Within DFT-PBEsol, CaO6Sr2Te in C2/m is found to have a mean Ca-site bond distance (CN = 6) of 2.264 angstrom.
Within DFT (LDA), CaLa2HfO6 in P21/c is found to have a mean Ca-site bond distance (CN = 6) of 2.281 angstrom.
calcium diantimonide in P21/m was studied in DFT-PBEsol, where its mean Ca-site bond distance (CN = 6) equals 3.230 angstrom.
thortveitite-type dicalcium diarsenate was studied in DFT-PBEsol, where its mean Ca-site bond distance (CN = 6) equals 2.337 angstrom.